Simulation summary

free-standing (112) slab of tetragonal (P42/nmc) HfO$_{2}$ with 8 cation layers, indexed on a 3.6 × 3.6 × 5.2 Å cell, with 4 H2O taken up on each face per 36 Å² cell by LDA on r2SCAN+rVV10 geometries (remark: the same calculation in r2SCAN+rVV10 missed its lab check; it may have no barrier to the lower form; only metastable) → surface energy (mean of both faces, relative to the crystal and free H2O at 0 K) -1.14 J m-2
reaction Al(iPr-amd)(CH3)* → Al(CH3)* + iPr-amd* on Al/Cu-terminated η2-CuAl(001) (axes b < c < a), iPr-amd: N,N'-diisopropylacetamidinate by rev-vdW-DF2 (remark: the barrier may be far too high, as the path may not begin at the reactant's lowest pose) → stretched Al-N bond length in the TS geometry (bond breaking) 2.72 Å, transition-state imaginary-mode wavenumber with immobile slab atoms, sign dropped 77 1/cm, Q$_{ads}$^TS (Bader, net) -0.35 e, zero-point energy contribution to the forward activation barrier 0.01 eV